Calculated properties

Hf2N4Ti3 (P-3m1) / r²SCAN / shear modulus 143 GPa / Young's modulus 358 GPa
CaIn2Pt (Cmcm) / r²SCAN / shear modulus 33 GPa / Young's modulus 87 GPa
N3RhSr3 (P63/m) / r²SCAN / shear modulus 38 GPa / Young's modulus 97 GPa
Cd2Se3Zn (Imm2) / r²SCAN / shear modulus 19 GPa / Young's modulus 51 GPa
Cu2NpS5Sr2 (C2/m) / r²SCAN / shear modulus 31 GPa / Young's modulus 79 GPa
Sb2Sn4Zr3 (C2) / r²SCAN / shear modulus 64 GPa / Young's modulus 157 GPa
GaOs (Pm-3m) / r²SCAN / shear modulus 113 GPa / Young's modulus 296 GPa
Dy2MgS4 (Fd-3m) / r²SCAN / shear modulus 27 GPa / Young's modulus 71 GPa
HfZn (Pm-3m) / r²SCAN / shear modulus 55 GPa / Young's modulus 144 GPa
calcium ferrite-type NaO4Rh2 / r²SCAN / shear modulus 78 GPa / Young's modulus 204 GPa
SrMgIn3 (I-4m2) / r²SCAN / shear modulus 28 GPa / Young's modulus 69 GPa
Be2SeTe (I-42d) / r2SCAN+rVV10 / shear modulus 49 GPa / Young's modulus 120 GPa
Ca2SnO4 (Pbam) / r²SCAN / shear modulus 71 GPa / Young's modulus 181 GPa
Nb3Bi (Pm-3n) / r²SCAN / shear modulus 70 GPa / Young's modulus 184 GPa
MgNi2Sn (Fm-3m) / r2SCAN+rVV10 / shear modulus 57 GPa / Young's modulus 150 GPa
Fe2Ni9Sb (P-3m1) / r²SCAN / shear modulus 90 GPa / Young's modulus 234 GPa
Li2O (Fm-3m) / r2SCAN+rVV10 / shear modulus 77 GPa / Young's modulus 179 GPa [observed: Young's modulus = 140 GPa (ceramic)]
MgTc2Zr3 (P4/mmm) / r²SCAN / shear modulus 50 GPa / Young's modulus 128 GPa
Sc2SeS (R-3m) / r²SCAN / shear modulus 51 GPa / Young's modulus 130 GPa
Ge2Sb2Y5 (Cmce) / r²SCAN / shear modulus 38 GPa / Young's modulus 96 GPa
Ba2MoO6Y (Fm-3m) / r²SCAN / shear modulus 72 GPa / Young's modulus 186 GPa
YCoAl2 (Cmcm) / PBEsol / shear modulus 48 GPa / Young's modulus 122 GPa
beryllium diboride (Cmcm) / r²SCAN / shear modulus 171 GPa / Young's modulus 387 GPa [observed: BeB2 (P6/mmm): shear modulus = 154 GPa (ceramic, contains a small amount of Be2B, sample density 2.25 g/cm3)]
Ge4Pd3 (R-3m) / r²SCAN / shear modulus 30 GPa / Young's modulus 84 GPa
CuTi4Se8 (C2/m) / r2SCAN+rVV10 / shear modulus 35 GPa / Young's modulus 87 GPa
Mg4Se3Te (P-43m) / r²SCAN / shear modulus 16 GPa / Young's modulus 44 GPa
Ga6Hf3Mn2 (Pmmn) / r²SCAN / shear modulus 74 GPa / Young's modulus 182 GPa
CoO4Sr2 (I4/mmm) / r²SCAN / shear modulus 68 GPa / Young's modulus 174 GPa
AsInMg2N4 (Pmn21) / r²SCAN / shear modulus 74 GPa / Young's modulus 190 GPa
C14 Laves phase Re2Y / r²SCAN / shear modulus 55 GPa / Young's modulus 151 GPa
Cu11O26V6 (P-1) / r2SCAN+U / shear modulus 44 GPa / Young's modulus 113 GPa
AgPtF6 (P-1) / r²SCAN / shear modulus 13 GPa / Young's modulus 35 GPa